Hf2Zr2NbN5(110) surface (I4mm) (4.5 Å thick film) was studied in HSE06, where its theoretical band gap equals 0.0 eV.